DFT results

harmonic free energies on optB88-vdW//rev-vdW-DF2 gives NH3 adsorbed on Al-terminated θ-CuAl2(001) (cell cross-section 1.46 nm^2) (remark: not checked against measurements; rough, and ignores reactions) an equilibrium areal density of the adsorbate at 200 °C and a NH3 pressure of 10 Pa of 0.0 per nm², an equilibrium areal density of the adsorbate at 300 °C and a NH3 pressure of 10 Pa of 0.0 per nm² and an equilibrium areal density of the adsorbate at 400 °C and a NH3 pressure of 10 Pa of 0.0 per nm².
harmonic free energies on rev-vdW-DF2 gives an adlayer of atomic I on Si-terminated NiSi2(111) (1.15 nm² cell) (remark: not checked against measurements; rough, and ignores reactions) an equilibrium areal density of the adsorbate at 400 °C and an I2 pressure of 10 Pa of 6.1 per nm².
harmonic free energies on r2SCAN+rVV10//rev-vdW-DF2 predicts that a layer of Cl atoms adsorbed on Sc/Si-terminated ScSi(010) (lattice constants c < a < b) (cell cross-section 1.16 nm^2) (remark: not checked against measurements; rough, and ignores reactions; a lower bound, as no denser layer was counted) has an equilibrium areal density of the adsorbate at 200 °C and a Cl2 pressure of 10 Pa of 10.3 per nm², an equilibrium areal density of the adsorbate at 300 °C and a Cl2 pressure of 10 Pa of 10.3 per nm² and an equilibrium areal density of the adsorbate at 400 °C and a Cl2 pressure of 10 Pa of 10.3 per nm².
harmonic free energies on RPBE//rev-vdW-DF2 gives a layer of adsorbed NH3 on Si-terminated HfSi(210) (lattice parameters b < c < a) (cell cross-section 1.07 nm^2) (remark: not checked against measurements; rough, and ignores reactions) an equilibrium areal density of the adsorbate at 200 °C and a NH3 pressure of 10 Pa of 0.0 per nm², an equilibrium areal density of the adsorbate at 300 °C and a NH3 pressure of 10 Pa of 0.0 per nm² and an equilibrium areal density of the adsorbate at 400 °C and a NH3 pressure of 10 Pa of 0.0 per nm².
harmonic free energies on rev-vdW-DF2 gives Si/Ti-terminated Ti5Si3(0001) with an adlayer of F atoms (cell cross-section 1.44 nm^2) (remark: not checked against measurements; rough, and ignores reactions; a lower bound, as no denser layer was counted) an equilibrium areal density of the adsorbate at 200 °C and a F2 pressure of 10 Pa of 18.1 per nm², an equilibrium areal density of the adsorbate at 300 °C and a F2 pressure of 10 Pa of 18.1 per nm² and an equilibrium areal density of the adsorbate at 400 °C and a F2 pressure of 10 Pa of 18.1 per nm².
harmonic free energies on rev-vdW-DF2 gives an adlayer of atomic Cl on Co/Si-terminated CoSi2(110) (1.21 nm² cell) (remark: not checked against measurements; rough, and ignores reactions) an equilibrium areal density of the adsorbate at 200 °C and a Cl2 pressure of 10 Pa of 9.9 per nm², an equilibrium areal density of the adsorbate at 300 °C and a Cl2 pressure of 10 Pa of 9.9 per nm² and an equilibrium areal density of the adsorbate at 400 °C and a Cl2 pressure of 10 Pa of 9.9 per nm².
harmonic free energies on rev-vdW-DF2 gives NH3 adsorbed on Ru(10-11) (cell cross-section 0.93 nm^2) (remark: rough, and ignores reactions) an equilibrium areal density of the adsorbate at 200 °C and a NH3 pressure of 10 Pa of 1.1 per nm², an equilibrium areal density of the adsorbate at 300 °C and a NH3 pressure of 10 Pa of 0.0 per nm² and an equilibrium areal density of the adsorbate at 400 °C and a NH3 pressure of 10 Pa of 0.0 per nm².
harmonic free energies on rev-vdW-DF2 gives platinum (111) substrate carrying an adsorbed layer of atomic nitrogen (cell cross-section 1.29 nm^2) (remark: rough, and ignores reactions) an equilibrium areal density of the adsorbate at 200 °C and a N2 pressure of 10 Pa of 0.0 per nm², an equilibrium areal density of the adsorbate at 300 °C and a N2 pressure of 10 Pa of 0.0 per nm² and an equilibrium areal density of the adsorbate at 400 °C and a N2 pressure of 10 Pa of 0.0 per nm².
harmonic free energies on optB88-vdW//rev-vdW-DF2 predicts that an adlayer of atomic Zn on Ni(111) (0.85 nm² cell) (remark: not checked against measurements; rough, and ignores reactions; a lower bound, as no denser layer was counted) has an equilibrium coverage (200 °C, under 10 Pa of Zn) of 18.9 per nm².
harmonic free energies on rev-vdW-DF2 gives δ-Ni2Si(100) slab (cell axes b < a < c) with Ni termination and a PF3 adsorbate layer (cell cross-section 1.05 nm^2) (remark: not checked against measurements; rough, and ignores reactions) an equilibrium areal density of the adsorbate at 200 °C and a PF3 pressure of 10 Pa of 3.8 per nm², an equilibrium areal density of the adsorbate at 300 °C and a PF3 pressure of 10 Pa of 2.9 per nm² and an equilibrium areal density of the adsorbate at 400 °C and a PF3 pressure of 10 Pa of 0.0 per nm².
harmonic free energies on RPBE//rev-vdW-DF2 predicts that copper (111) substrate carrying an adsorbed layer of atomic fluorine (cell cross-section 0.9 nm^2) (remark: rough, and ignores reactions) has an equilibrium areal density of the adsorbate at 200 °C and a F2 pressure of 10 Pa of 13.3 per nm², an equilibrium areal density of the adsorbate at 300 °C and a F2 pressure of 10 Pa of 13.3 per nm² and an equilibrium areal density of the adsorbate at 400 °C and a F2 pressure of 10 Pa of 13.3 per nm².
harmonic free energies on r2SCAN+rVV10//rev-vdW-DF2 gives F adlayer on the Si-terminated Mo5Si3(110) surface (cell cross-section 1.01 nm^2) (remark: not checked against measurements; rough, and ignores reactions; a lower bound, as no denser layer was counted) an equilibrium areal density of the adsorbate at 200 °C and a F2 pressure of 10 Pa of 17.9 per nm², an equilibrium areal density of the adsorbate at 300 °C and a F2 pressure of 10 Pa of 17.9 per nm² and an equilibrium areal density of the adsorbate at 400 °C and a F2 pressure of 10 Pa of 17.9 per nm².
harmonic free energies on RPBE//rev-vdW-DF2 gives Hf/N-terminated HfN(100) with an adlayer of F atoms (cell cross-section 1.03 nm^2) (remark: not checked against measurements; rough, and ignores reactions; a lower bound, as no denser layer was counted) an equilibrium areal density of the adsorbate at 200 °C and a F2 pressure of 10 Pa of 19.5 per nm², an equilibrium areal density of the adsorbate at 300 °C and a F2 pressure of 10 Pa of 19.5 per nm² and an equilibrium areal density of the adsorbate at 400 °C and a F2 pressure of 10 Pa of 19.5 per nm².
harmonic free energies on optB88-vdW//rev-vdW-DF2 gives an adlayer of NH3 on Ni/Si-terminated NiSi(010) (axes b < a < c) (1.16 nm² cell) (remark: not checked against measurements; rough, and ignores reactions) an equilibrium areal density of the adsorbate at 200 °C and a NH3 pressure of 10 Pa of 0.0 per nm², an equilibrium areal density of the adsorbate at 300 °C and a NH3 pressure of 10 Pa of 0.0 per nm² and an equilibrium areal density of the adsorbate at 400 °C and a NH3 pressure of 10 Pa of 0.0 per nm².
harmonic free energies on optB88-vdW//rev-vdW-DF2 predicts that the NH3* adlayer on Mo–Si-terminated tetragonal MoSi2(110) (cell cross-section 1.25 nm^2) (remark: not checked against measurements; rough, and ignores reactions) has an equilibrium areal density of the adsorbate at 200 °C and a NH3 pressure of 10 Pa of 0.8 per nm², an equilibrium areal density of the adsorbate at 300 °C and a NH3 pressure of 10 Pa of 0.0 per nm² and an equilibrium areal density of the adsorbate at 400 °C and a NH3 pressure of 10 Pa of 0.0 per nm².
harmonic free energies on r2SCAN+rVV10//rev-vdW-DF2 gives NH3 adsorbed on Ir(211) (cell cross-section 1.09 nm^2) (remark: rough, and ignores reactions) an equilibrium areal density of the adsorbate at 200 °C and a NH3 pressure of 10 Pa of 3.7 per nm², an equilibrium areal density of the adsorbate at 300 °C and a NH3 pressure of 10 Pa of 0.9 per nm² and an equilibrium areal density of the adsorbate at 400 °C and a NH3 pressure of 10 Pa of 0.9 per nm².
harmonic free energies on rev-vdW-DF2 gives NH3 adsorbed on Rh(211) (cell cross-section 1.07 nm^2) (remark: rough, and ignores reactions) an equilibrium areal density of the adsorbate at 200 °C and a NH3 pressure of 10 Pa of 0.9 per nm², an equilibrium areal density of the adsorbate at 300 °C and a NH3 pressure of 10 Pa of 0.0 per nm² and an equilibrium areal density of the adsorbate at 400 °C and a NH3 pressure of 10 Pa of 0.0 per nm².
harmonic free energies on rev-vdW-DF2 gives an adlayer of NH3 on Al/Ni-terminated NiAl(110) (0.94 nm² cell) (remark: not checked against measurements; rough, and ignores reactions) an equilibrium areal density of the adsorbate at 200 °C and a NH3 pressure of 10 Pa of 0.0 per nm², an equilibrium areal density of the adsorbate at 300 °C and a NH3 pressure of 10 Pa of 0.0 per nm² and an equilibrium areal density of the adsorbate at 400 °C and a NH3 pressure of 10 Pa of 0.0 per nm².
harmonic free energies on rev-vdW-DF2 gives NH3 adsorbed on Mo(111) (cell cross-section 1.2 nm^2) (remark: rough, and ignores reactions) an equilibrium areal density of the adsorbate at 200 °C and a NH3 pressure of 10 Pa of 0.8 per nm², an equilibrium areal density of the adsorbate at 300 °C and a NH3 pressure of 10 Pa of 0.0 per nm² and an equilibrium areal density of the adsorbate at 400 °C and a NH3 pressure of 10 Pa of 0.0 per nm².
harmonic free energies on optB88-vdW//rev-vdW-DF2 gives Al-terminated RuAl(100) with an adlayer of PF3 (cell cross-section 1.07 nm^2) (remark: not checked against measurements; rough, and ignores reactions) an equilibrium areal density of the adsorbate at 400 °C and a PF3 pressure of 10 Pa of 1.9 per nm².
harmonic free energies on RPBE//rev-vdW-DF2 gives an adlayer of atomic Cl on Si/Ti-terminated C54-TiSi2(131) (axes a < b < c) (1.11 nm² cell) (remark: not checked against measurements; rough, and ignores reactions; a lower bound, as no denser layer was counted) an equilibrium areal density of the adsorbate at 300 °C and a Cl2 pressure of 10 Pa of 7.2 per nm² and an equilibrium areal density of the adsorbate at 400 °C and a Cl2 pressure of 10 Pa of 6.3 per nm².
harmonic free energies on RPBE//rev-vdW-DF2 predicts that an adlayer of PF3 on Si-terminated Mo3Si(110) (1.35 nm² cell) (remark: not checked against measurements; rough, and ignores reactions) has an equilibrium areal density of the adsorbate at 200 °C and a PF3 pressure of 10 Pa of 0.0 per nm², an equilibrium areal density of the adsorbate at 300 °C and a PF3 pressure of 10 Pa of 0.0 per nm² and an equilibrium areal density of the adsorbate at 400 °C and a PF3 pressure of 10 Pa of 0.0 per nm².